Computed values

| compound | symmetry | system | functional | remark | result |
|---|---|---|---|---|---|
| AlBr/Mo(321) | - | - | r2SCAN+rVV10//rev-vdW-DF2 | the same calculation in rev-vdW-DF2 missed its lab check on binding energies; some starts fell apart, so it may be short-lived | G_ads (harmonic), 10 Pa, 200 °C -3.16 eV; G_ads (harmonic), 10 Pa, 300 °C -2.92 eV; G_ads (harmonic), 10 Pa, 400 °C -2.67 eV |
| α-cristobalite SiO2(101) with 4.9 single silanols per nm² | - | recoil ejection of O from the surface, kick along the outward normal to the O atom, which has 2 O-Si bonds to the surface and lies 1.50 Å below the highest atom, 1.63 nm² cell at 0 K, one trajectory after a recoil of 12.07 eV | r2SCAN molecular dynamics | - | O kinetic energy perpendicular to the surface at 74.07 fs 0.40 eV; O kinetic energy perpendicular to the surface at 98.07 fs 0.35 eV |
| the aqueous equilibrium [Cu(H2O)4]⁺ + C3H6NO2⁻ ⇌ [Cu(C3H6NO2)(H2O)] + 3 H2O | - | ligand, in any protonation state: β-alaninate | PBE0-D3(BJ)/SMD//B3LYP-D4 with 12 explicit outer waters | the same calculation in ωB97M-V/SMD missed its lab check; the method's mean absolute error on like measurements is 2.2 log units | log₁₀ K_bind (25 °C) 7.6 |
| wurtzite AlN co-doped with Sr (4.17% of cation sites) and Ge (4.17% of cation sites) | - | stress-free, one quasi-random Al44Sr2Ge2N48 cell | PBEsol | - | c-axis longitudinal acoustic velocity with piezoelectric stiffening 10.09 km/s |
| InGaZnO4 in the amorphous state | - | O atom (neighbours Zn at 1.98 Å (which has 4 O), In at 2.08 Å (5 O), In at 2.13 Å (4 O), Ga at 2.32 Å (4 O); 2.23 Å from the defect) at an O vacancy (charge 0; the missing O was bonded to 1 In, 2 Ga and 1 Zn; nearest metals Ga at 1.5 Å, Ga at 1.7 Å, Zn at 2.2 Å, In at 2.4 Å and Ga at 3.5 Å) | LAK on r2SCAN geometries | such values missed their lab check; a learned potential made the glass | ¹⁷O NMR quadrupolar coupling parameter C_Q 3.89 MHz; quadrupole asymmetry parameter η 0.44 |
| MoO(NH) adsorbed on the Mo/N-terminated (001) surface of β-Mo2N | - | - | r2SCAN+rVV10//rev-vdW-DF2 | the same calculation in rev-vdW-DF2 missed its lab check | ΔE_f [Mo(s), NH3(g), H2O(g), H2(g) reference] -1.42 eV |
| CH3 adsorbed on Al-terminated θ-CuAl2(001) precovered with 15.7 Al per nm² | - | 1.46 nm² cell | RPBE//rev-vdW-DF2 | the same calculation in rev-vdW-DF2 missed its lab check on clean surfaces | E_ad (negative = bound) -2.12 eV; weakening of adsorption relative to the clean surface (positive if weaker) -0.17 eV |
| polar Pca2_1 Hf0.5Zr0.5O2(001) slab between the Ti faces of two TiN(111) electrodes shorted together | - | 8 cation planes thick, ordered alloy, rock-salt TiN strained to fit the film, abrupt single-domain model, polarization counted from cubic fluorite, with Ti in place of all the outermost cations at its top interface, polarized away from the top interface | TASK on r2SCAN+rVV10 geometries | not checked against measurements; the film became distorted at an interface; the reference film became distorted at an interface | shift in the top-electrode electron injection barrier, referenced to the stoichiometric interface 0.48 eV |
| NH3-promoted aqueous hydrolysis of Si(OH)3-F at the Si-F bond | - | 3 further explicit waters, etchant at 1 mol/L, an alternative to the lowest path found, associative path | ωB97M-V/C-PCM//B3LYP-D4 | this method missed its lab check | Gibbs free energy barrier at 25 °C (largest rise from the reactants or any preceding minimum) 42.3 kJ/mol |
| gas-phase electron-impact dissociative ionization e + AlF2Cl → AlF2⁺ + Cl + 2e | - | - | B2GP-PLYP-D3(BJ)//ωB97X-D3(BJ) | not checked against measurements | thermodynamic energy threshold E_thr at 0 K 13.58 eV |
| rutile GeO2 | P42/mnm | Y on Ge's site, charge -1 | HSE06 | - | on-site spring constant k_min of yttrium in the most compliant direction 14.6 eV/Å²; on-site force constant of Y along the intermediate principal axis 26.2 eV/Å²; on-site spring constant k_max of yttrium in the direction of greatest stiffness 34.3 eV/Å² |
| adsorbed C2H4 on Si-terminated NiSi2(111) | - | - | r2SCAN+rVV10//rev-vdW-DF2 | the same calculation in rev-vdW-DF2 missed its lab check | E_ad (negative = bound) -1.31 eV; E_form using CH4 gas and H2 gas as references 1.30 eV |
| adsorbed SiHI3 on Si-terminated NbSi2(10-12) | - | - | r2SCAN+rVV10//rev-vdW-DF2 | the same calculation in rev-vdW-DF2 missed its lab check; an adsorbate has partly split; some starts fell apart, so it may be short-lived | E_ad (negative = bound) -1.69 eV; formation energy relative to HI(g), SiH4(g) and H2(g) -3.79 eV |
| silicon (100) surface in the 2×1 reconstruction with one chlorine atom bonded to each dimer atom | - | C atom (in C4H8O; bonded to 3 H and C) of reacted butanal (inserted into a surface Si-Si bond), coverage 0.85 per nm² | PBEsol ΔSCF on r2SCAN+rVV10 geometries | other products may be lower | C 1s XPS peak position on a binding-energy scale zeroed at the adsorbate-free surface's vacuum level and calibrated with one measured line 289.92 eV |
| gas-phase reaction SO2Cl2 → SO2Cl + Cl | - | - | r2SCAN-D4//PBE0-D3(BJ) | not checked against measurements | bond dissociation enthalpy at 298 K 245.8 kJ/mol |
| InAs (F-43m) with Si on 3.7% of the As sites (6.6×10²⁰ cm⁻³) | - | periodic array of neutral dopants, at the undoped r2SCAN+rVV10 lattice, no spin-orbit coupling | r2SCAN | the same calculation in HSE06 missed its lab check | theoretical Δ(E_C − E_V) on doping for the host-like band edges -0.011 eV |
| reaction Ni(CH2CHCH2)Cp(g) + 3 AlH3(N(CH3)3)(g) → NiAl3(s) + 3/2 CpH(g) + 3 N(CH3)3(g) + 4 H2(g) + 1/2 CH4(g) | - | - | optB88-vdW//rev-vdW-DF2 | this method missed its lab check, putting depositions too far uphill | reaction energy from total electronic energies -1.89 eV; reaction free energy at 200 °C with each gas at 1 bar -4.87 eV; reaction free energy at 300 °C with each gas at 1 bar -5.46 eV; reaction free energy at 400 °C with each gas at 1 bar -6.05 eV |
| reaction Ir(C2H4)2(Cp)* → Ir(cyclo[CCHCHCHCH])(C2H4)2* + H* on Ir(211) | - | - | optB88-vdW//rev-vdW-DF2 | the same calculation in rev-vdW-DF2 missed its lab check; it probably has a faster way to split; no saddle was found on the path | barrier along the proposed path, relative to the adsorbed reactant 0.56 eV; highest energy on the proposed pathway, relative to the vapour-phase reactant -2.95 eV |
| the product complex of the gas-phase abstraction IrF6 + H → IrF5 + HF | - | triplet | ωB97X-D3(BJ) | - | Ir-F internuclear distance for the bond broken in going from reactants to products 2.14 Å; iridium-fluorine bond order from Mayer analysis for the bond that the reaction breaks 0.32; d(H–F) for the bond formed by the reaction 0.96 Å; Mayer bond order of the H–F bond formed in the reaction 0.87 |
| β-Si3N4(0001) terminated with 6.0 NH2 and 6.0 NH groups per nm² | - | reaction N-SiH2Cl* + H → N-SiHCl* + H2 (hydrogen abstraction by a radical; following N-H* + SiH2Cl2 → N-SiH2Cl* + HCl; the grafted Si is bonded to one NH of the surface), 1.50 nm² cell | ωB97M-V//r2SCAN+rVV10 with a CCSD(T) cluster correction | not checked against measurements | E_ads before reaction (negative = bound) 0.01 eV; reaction energy with both reactants and products at infinite separation -0.50 eV; reaction energy ΔE, separated reactants → adsorbed products (before desorption) -0.55 eV; desorption energy of the gas-phase product 0.06 eV |
| the reaction TaI5(g) + 13/4 SiH3CH3(g) → TaSi2(s) + 5/4 SiI4(g) + 13/4 H2(g) + 13/4 CH4(g) | - | - | r2SCAN+rVV10//rev-vdW-DF2 | this method missed its lab check, putting depositions too far uphill | reaction energy from total electronic energies -2.54 eV; reaction free energy at 200 °C with each gas at 1 bar -4.06 eV; reaction free energy at 300 °C with each gas at 1 bar -4.38 eV; reaction free energy at 400 °C with each gas at 1 bar -4.71 eV |
| isolated W adatom on W(110) with in-surface Ni at a concentration of 1/4 ML | - | - | transition-state theory on r2SCAN+rVV10 | not checked against measurements; the added element's arrangement is assumed | adatom hop rate per path along the easy diffusion direction at 25 °C 9.9e-15 s⁻¹; adatom hop rate per path along the easy diffusion direction at 100 °C 2e-09 s⁻¹; adatom hop rate per path along the easy diffusion direction at 250 °C 0.0023 s⁻¹; adatom hop rate per path along the easy diffusion direction at 400 °C 5.3 s⁻¹ |
| F at an interstitial site in amorphous In-Ga oxide (In:Ga = 1:1 at. ratio) | - | at a site where it rests at charge -1 as a fluoride ion, with F bonded to In at 2.14 Å, Fermi level at the conduction band minimum, against ½F2 | HISS | a learned potential made the glass; not checked against measurements; one site in one model | E_form, charge state -1 -3.69 eV |
| aqueous conversion of [Fe(C2H4NO2)(H2O)4]²⁺ (octahedral, sextet, ligand bound by 1 O on N and 1 carbonyl O, protonated at amide N) to [Fe(C2H5NO2)(OH)(H2O)4]²⁺ (octahedral, sextet, ligand bound by 1 carbonyl O, protonated at O on N and amide N) | - | balanced by liquid water; ligand, in any protonation state: acetohydroxamate | r2SCAN-D4/SMD//B3LYP-D4 with no outer waters | not checked against measurements | standard Gibbs energy change (ΔG°, 25 °C) 43.8 kJ/mol |